1. Cs2InBiBrCl5 (I4mm, tetragonal), -1.5% uniaxial strain along [001]: PET-OMat-S (machine-learned potential) elastic strain energy 0.697 meV per atom, uniaxial stress (tension positive) -0.399 GPa
2. Cu6AlGe (Pmm2, orthorhombic): PET-OMAD-S (machine-learned potential) (remark: without LO-TO splitting) top zone-centre optical mode 299 cm^-1
3. AuSn2Sb2 (Aea2, orthorhombic), -2% biaxial strain in the (001) plane: r2SCAN (remark: doubtful: it relaxed to a cell whose proportions differ from the given one's by over 8%) volume 27.2 A^3/atom
4. ordered BeTe0.25Se0.75 (P-43m, cubic): PBE calculated band gap 2.00 eV